Simulation summary

Q: What does rVV10 give for C12H6N2O2S (P21/c) (at 4 GPa)?
A: The harmonic average of the effective mass of holes over crystal directions is 1.935 m_e.

Task: estimate the DFT-LDA result for NaIn2Br3 (Immm).
Answer: harmonic average of the effective mass of holes over crystal directions 0.492 m_e

Q: What does TASK give for CaSnO3 (R-3) (-4.5% biaxial strain in the (0001) plane, other dimensions held) (remark: doubtful)?
A: The harmonic average of the effective mass of holes over crystal directions is 2.641 m_e.

Task: estimate the rSCAN result for magnesium titanate (MgTiO3) (P4mm) (remark: doubtful).
Answer: harmonic average of the effective mass of holes over crystal directions 1.396 m_e

Task: estimate the r²SCAN+D3(BJ) result for tellurium (Te) (P41).
Answer: harmonic average of the effective mass of holes over crystal directions 0.379 m_e, VRH shear modulus G 13.40 GPa, Young's modulus E in the Hill approximation 30.71 GPa and Poisson's ratio (Voigt–Reuss–Hill average) 0.146
When Te (P3121) is measured, the hole mass is 0.19 m_e (density-of-states), the shear modulus is 15.7 GPa (291 K) and the Young's modulus is 41.369 GPa. When Te (hexagonal, P3121) is measured, the Poisson's ratio is 0.33.

Q: What does AM05 give for HfSiO4 (I41/amd) (+0.5% uniaxial strain along [001])?
A: The harmonic average of the effective mass of holes over crystal directions is 2.322 m_e, the E(ε) − E(0) is 0.297 meV/atom and the uniaxial tensile stress (negative in compression) is 1.951 GPa.

Q: What does TASK give for C5H10N10O2 (P-1) (remark: doubtful)?
A: The harmonic average of the effective mass of holes over crystal directions is 4.945 m_e.

Q: What does r²SCAN+D3(BJ)+SOC give for C5H7Br2N5 (Pnma) (on the lattice of C5H7Cl2N5)?
A: The harmonic average of the effective mass of holes over crystal directions is 1.693 m_e.

Q: What does mBJ give for Ge1 O6 Si2 (C222) (remark: doubtful)?
A: The harmonic average of the effective mass of holes over crystal directions is 3.836 m_e.

Task: estimate the BEEF-vdW result for nitrogen (N) (C2/c) (at 6 GPa).
Answer: harmonic average of the effective mass of holes over crystal directions 3.531 m_e

Q: What does WC give for Cd3 Se5 Te1 Zn3 (P3m1) (-0.8% biaxial strain in the (0001) plane)?
A: The harmonic average of the effective mass of holes over crystal directions is 0.235 m_e.

Task: estimate the r2SCAN meta-GGA result for Al1 La1 O1 Se2 (P4/nmm).
Answer: harmonic average of the effective mass of holes over crystal directions 0.467 m_e

Task: estimate the DFT (PBEsol) result for Al4 As2 Ga1 In1 P4 (Cm) (+4.5% uniaxial strain along [001]).
Answer: harmonic average of the effective mass of holes over crystal directions 0.225 m_e, E(ε) − E(0) 14.96 meV/atom and uniaxial tensile stress (negative in compression) 4.931 GPa

Task: estimate the r2SCAN meta-GGA result for ScIn2Ga2N5 (R3m).
Answer: harmonic average of the effective mass of holes over crystal directions 0.452 m_e

Task: estimate the BEEF-vdW result for As1 Li1 N1 P1 (I212121).
Answer: harmonic average of the effective mass of holes over crystal directions 0.338 m_e

Task: estimate the r2SCAN meta-GGA result for Al3 As4 Ga4 N3 (Imm2) (remark: doubtful).
Answer: harmonic average of the effective mass of holes over crystal directions 0.180 m_e

Task: estimate the LAK result for Ce2 Hf1 O6 (P-3m1) (-2% uniaxial strain along [0001]).
Answer: harmonic average of the effective mass of holes over crystal directions 1.876 m_e, E(ε) − E(0) 2.943 meV/atom and uniaxial tensile stress (negative in compression) -3.419 GPa

Task: estimate the DFT (PBEsol) result for Ga2Al2NP3 (Cm) (+2% biaxial strain in the (100) plane).
Answer: harmonic average of the effective mass of holes over crystal directions 0.255 m_e, E(ε) − E(0) 9.564 meV/atom and mean in-plane stress (negative in compression) 4.268 GPa

Q: What does r²SCAN+D3(BJ) give for C2H6Mg (P21/c)?
A: The harmonic average of the effective mass of holes over crystal directions is 2.158 m_e.

Q: What does DFT (PBEsol) give for P2 Rb1 Tl1 Zn2 (P-3m1)?
A: The harmonic average of the effective mass of holes over crystal directions is 0.186 m_e.

Task: estimate the r2SCAN meta-GGA result for Al2 As5 B1 Ga2 (R3m).
Answer: harmonic average of the effective mass of holes over crystal directions 0.149 m_e

Task: estimate the r²SCAN+D3(BJ) result for Cl6 N1 S2 Sb1 (Immm).
Answer: harmonic average of the effective mass of holes over crystal directions 1.319 m_e

Task: estimate the r2SCAN meta-GGA result for Ge3 O8 Pb1 (C2/m) (on the lattice of SnGe3O8).
Answer: harmonic average of the effective mass of holes over crystal directions 1.386 m_e

Task: estimate the r2SCAN meta-GGA result for As3 Ba1 (P21/c) (on the lattice of BaP3).
Answer: harmonic average of the effective mass of holes over crystal directions 0.883 m_e and median energy of optical transitions 3.529 eV